Computed values

## In8Te2Se3S3 (Cm), 2D form, 2 layers
rVV10 results
remark: doubtful
CBM depth below vacuum: 4.74 eV

## MgCdZn2Te4 (11-20) (P3m1), 8.8 Å film
r2SCAN meta-GGA results
CBM depth below vacuum: 3.26 eV

## Cd3Hg2STe4 (010) (P1), 9.0 Å film
DFT (PBEsol) results
CBM depth below vacuum: 4.13 eV

## ScAlO3, film with its surfaces parallel to the (010) planes, about 8 Å thick (on the ordered crystal's own axes)
r2SCAN meta-GGA results
CBM depth below vacuum: 1.50 eV

## Hf3N4 (001) (C2/m), 10.8 Å film
DFT (PBEsol) results
CBM depth below vacuum: 3.70 eV

## Na2CdTiO4 (100) (I-4), 12.7 Å film
r²SCAN+D3(BJ)-ATM results
CBM depth below vacuum: 3.27 eV

## ZnPS3 (R-3), 2D form, 4 layers
HSE06+D3 results
CBM depth below vacuum: 3.43 eV

## Li2TlCl3, film with its surfaces parallel to the (010) planes, about 8 Å thick (on the ordered crystal's own axes), with Rb for the outermost Tl
optB88-vdW results
CBM depth below vacuum: 2.00 eV